First-principles data

r2SCAN predicts that CsCl-type TiCo has a magnetic moment of 0.45 μB/atom.
r2SCAN gives ThMnNiGe2 [P42/mmc, tetragonal] a magnetic moment of 0.73 μB/atom.
r²SCAN+U predicts that BaSmFe2O5 [P4/mmm, tetragonal] (remark: 4f moments left out) has a magnetic moment of 0.00 μB/atom.
r²SCAN+U gives MnCr2O7 [C2, monoclinic] a magnetic moment of 0.50 μB/atom.
r2SCAN predicts that Cr3Te4 [C2/m, monoclinic] has a magnetic moment of 1.43 μB/atom. When it is measured, the saturation moment per atom is 0.986 μB (monoclinic).
r2SCAN predicts that IrAuCd2H2 [P4/mmm] has a magnetic moment of 0.00 μB/atom.
r²SCAN+U gives Mn3CrO8 [C2/m] a magnetic moment of 0.42 μB/atom.
r2SCAN gives TlAgS [Cmcm] a magnetic moment of 0.00 μB/atom.
PBE gives Cs3Au3Bi2 [R-3m] a magnetic moment of 0.00 μB/atom.
r2SCAN gives Na2BeNF [P63/mmc, hexagonal] a magnetic moment of 0.00 μB/atom.
r²SCAN+U gives NaMn2O4 [Pnma] a magnetic moment of 1.00 μB/atom.
PBE predicts that Hf2Ir2SnTe [I-42d, tetragonal] has a magnetic moment of 0.00 μB/atom.
r2SCAN gives B19 MoRh [Pmma, orthorhombic] a magnetic moment of 0.00 μB/atom.
PBE gives Tl3NiCl5 [I4/mcm] a magnetic moment of 0.00 μB/atom.
r2SCAN predicts that KSi2BO6 [R3, rhombohedral] has a magnetic moment of 0.00 μB/atom.
r2SCAN predicts that NbRe2B [Cmcm] has a magnetic moment of 0.00 μB/atom.
PBE gives Hf2TiVMo2 [P2221, orthorhombic] a magnetic moment of 0.00 μB/atom.
PBE gives PbGeTeS [Pmn21, orthorhombic] a magnetic moment of 0.00 μB/atom.
r²SCAN+rVV10 predicts that MgNiBr6 [Pnn2, orthorhombic] has a magnetic moment of 0.00 μB/atom.
PBE gives SmHg [Pm-3m] (remark: 4f moments left out) a magnetic moment of 0.19 μB/atom.
r²SCAN0 predicts that lithium metasilicate (Li2SiO3) [Cc, monoclinic] has a magnetic moment of 0.00 μB/atom.
r2SCAN gives Lu3MgH6 [P-3m1] a magnetic moment of 0.00 μB/atom.
r2SCAN predicts that FeV2Se4 [Cm, monoclinic] has a magnetic moment of 0.00 μB/atom.
r2SCAN predicts that CaGe(BO3)2 [P-31c] has a magnetic moment of 0.00 μB/atom.